r2SCAN+rVV10 run on antipolar orthorhombic (Pbca) Hf0.5Zr0.5O2 doped with 6.25 cat.% Lu, charge-compensated by oxygen vacancies on 1.56% of the O sites, in-plane cell vectors of the polar phase's (001) plane scaled by 0% biaxial strain, own orientation of lowest energy, one special quasi-random Hf15Zr15Lu2O63 cell (remark: not checked against measurements) finished: calculated band gap Eg (counting any defect levels) = 3.89 eV